According to DFT-LDA, cubic Ni₂AgSn (space group F4̄3m) has an atomic volume of 13.9 Å³/atom.